PBEsol on HSE06 geometries gives Hg on Sn's site in rutile SnO2 [P42/mnm] (charge 0, spin 1, about D2h symmetry, nucleus: O with 2 Sn at 2.04 to 2.05 Å and 1 Hg at 2.17 Å, 2.17 Å from the atom with the most spin, mean of 4 alike) an isotropic hyperfine interaction with the oxygen-17 nucleus of -22.2 MHz, a uniaxial hyperfine constant b of the oxygen-17 nucleus (A∥ = a + 2b) of -17.8 MHz, a ¹⁷O C$_{Q}$ of 8.37 MHz and a local spin population from Voronoi analysis of 0.223 electrons.